1. molecular O$_2$ interstitial defect in amorphous InGaO (In/Ga = 3/1): HISS (remark: a learned potential made the glass; not checked against measurements, and a related check on crystals missed) standard deviation over sites beside voids of the effective correlation energy U 0.56 eV